DFT results

We ran HSE06, on the structure from r2SCAN, of the electrons alone, at long wavelengths on Ti3GeO8 (C222) and found that its HSE06-calculated refractive-index anisotropy Δn is 0.012 and its refractive index n (HSE06) is 2.203.
When CdGaAsS (R3m) is calculated with HSE06, on the structure from r2SCAN+rVV10, of the electrons alone, at long wavelengths, the HSE06-calculated refractive-index anisotropy Δn is 0.122 and the refractive index n (HSE06) is 2.787.
When KZn2(BO3)Cl2 (R32) is calculated with HSE06, on the structure from r2SCAN, of the electrons alone, at long wavelengths, the HSE06-calculated refractive-index anisotropy Δn is 0.001 and the refractive index n (HSE06) is 1.526.
We ran HSE06, on the structure from r2SCAN+rVV10, of the electrons alone, at long wavelengths on NaCdSbS3 (C2/c) and found that its HSE06-calculated refractive-index anisotropy Δn is 0.155 and its refractive index n (HSE06) is 2.576.
When LiGdO2 (Pnma) is calculated with HSE06, on the structure from r2SCAN, of the electrons alone, at long wavelengths, the HSE06-calculated refractive-index anisotropy Δn is 0.112 and the refractive index n (HSE06) is 1.875.
When Ge2TeS2 (Cc) is calculated with HSE06, on the structure from r2SCAN+rVV10, of the electrons alone, at long wavelengths, the HSE06-calculated refractive-index anisotropy Δn is 0.510 and the refractive index n (HSE06) is 2.450.